DFT results

| formula | space group | method | density of states within about 0.4 eV of the Fermi level [states/eV per atom] |
|---|---|---|---|
| MoO₆Re | P42₁2 | GGA-PBEsol | 0.164 |